First-principles data

Compound  Space group  System  Theory  Remark  Result
cleavage of the Si–O bond by H3PO4 in water for the SiF3-OSiF3 cluster model of SiO2  -  associative pathway, 3 additional explicit waters, etchant concentration 1 mol/L  r²SCAN-D4/SMD//B3LYP-D4  this method missed its lab check; the change with temperature is unreliable  log₁₀(k_TST/s⁻¹) per bond (80 °C, [etchant] = 1 M) 7.2; log₁₀(k_TST/s⁻¹) per bond (160 °C, [etchant] = 1 M) 6.1
pristine Co(0001) slab  -  band of the symmetric Co-O stretch of O bonded to three Co and Mo (mixed with the Mo-O stretch of O bonded to three Co and Mo; one mode per cell) at the reacting site after the step MoOCl4 → MoOCl3* + Cl*, 0.8 nm² surface cell  DFT-PBEsol  the product may have lower forms  average length of the bonds undergoing the stretching vibration 2.141 Å
amorphous mixed oxide of indium, gallium and zinc in the atomic proportions 4:1:1  -  O atom (bonded to 2 In and 1 Ga; 3.57 Å from the defect) at an O vacancy holding one H (charge -1; as H on metal; the missing O was bonded to 2 In, 1 Ga and 1 Zn; nearest metals In at 1.7 Å, Ga at 1.8 Å, Zn at 2.3 Å, In at 2.5 Å and Zn at 3.8 Å)  LAK on r²SCAN geometries  such values missed their lab check; a learned potential made the glass; metals trap two of the electrons, and in HSE06 such forms are almost never as stable as charge +1  NQCC C_Q for ¹⁷O 4.43 MHz
Ni2Si  Pnma  B migration by the interstitial mechanism, at the highest saddle for diffusion in three dimensions, B next to 5 Ni and 2 Si  DFT-r2SCAN  -  minimum B-Ni distance 1.78 Å; minimum B-Si distance 2.19 Å; distance from B to the nearest ideal Ni lattice site 1.25 Å; jump length λ of the boron atom 2.62 Å